[PBEsol on HSE06 geometries] theta-alumina (space group C2/m), V_Al-N_O complex, charge +3, spin 1/2, on the Al site with 4 O at a mean 1.77 Å and the O site with 3 Al at a mean 1.83 Å, about Cs symmetry, nucleus: Al with 6 O at 1.82 to 2.17 Å, 3.08 Å from the atom with the most spin: ²⁷Al CQ = 4.47 MHz, net unpaired spin inside the atomic Voronoi polyhedron = 0.004 electrons
[PBEsol on HSE06 geometries] wurtzite aluminum nitride, Ge_Al-C_N complex, charge +1, spin 1/2, about Cs symmetry, nucleus: Al with 3 N at 1.86 to 1.88 Å and 1 C at 2.10 Å, 2.1 Å from the atom with the most spin: ²⁷Al CQ = 11.8 MHz, net unpaired spin inside the atomic Voronoi polyhedron = 0.062 electrons
[HSE06] HfZrO₄ (HZO) (space group Pc), F_O-Al_Zr complex, polar orthorhombic phase, Hf and Zr in alternate (001) planes, charge +1, spin 1/2, on the O site with 2 Hf and 1 Zr at a mean 2.11 Å, about C1 symmetry, nucleus: Al with 5 O at 1.87 to 1.97 Å, part of the defect, 1.89 Å from the atom with the most spin (remark: a lower, rearranged state exists): ²⁷Al CQ = 10.7 MHz, ηQ = 0.15, net unpaired spin inside the atomic Voronoi polyhedron = -0.011 electrons, Ns↑ − Ns↓ in the atom's PAW sphere = -0.004 electrons, p contribution to the site's PAW-sphere spin magnetisation = -0.005 electrons, atomic d spin population ρd (PAW sphere) = -0.002 electrons